First-principles data

WC run on tetragonal CoMn2Ni3W6 in P4mm, No. 99 finished: net magnetization = 0.28 μ_B/atom